{"formula": "GaN (gallium nitride)", "case": "Ca incorporated on the Ga sublattice, charge 0, spin 1/2, about Cs symmetry, nucleus: Ca with 4 N at 2.20 to 2.26 Å, part of the defect, 2.26 Å from the atom with the most spin", "xc": "DD-PBE0 on HSE06 geometries", "remark": "the isotropic part lacks core polarization", "isotropic ⁴³Ca hyperfine coupling a [MHz]": -5.72, "axial ⁴³Ca hyperfine coupling b (A∥ = a + 2b) [MHz]": -6.83}
{"formula": "monoclinic ZrO2", "sg": "P21/c", "case": "Ca on Zr's site next to Si on Zr's site, charge -1, spin 1/2, about C1 symmetry, nucleus: Ca with 7 O at 2.19 to 2.61 Å, part of the defect, 4.69 Å from the atom with the most spin", "xc": "HSE06 hybrid DFT", "remark": "this charge is never the stable one; the isotropic part lacks core polarization", "isotropic ⁴³Ca hyperfine coupling a [MHz]": -1.15, "axial ⁴³Ca hyperfine coupling b (A∥ = a + 2b) [MHz]": -0.57}